{"compound": "Ca2MgCu2", "space_group": "C2/c", "system": "(010) surface", "method": "r2SCAN", "E_surf [J/m^2]": 0.78}